According to r2SCAN+rVV10, KMg4Bi3 (Cmcm) has a density of 5.06 g/cm³ and a cohesive energy of 2.43 eV/atom. According to DFT (PBE), ZrAu intermetallic (Pm-3m, no. 221) has a density of 11.86 g/cm³, an energy above competing phases of 85 meV/atom, a cohesive energy of 5.10 eV/atom and a states at Fermi level of 1.44 per eV per atom.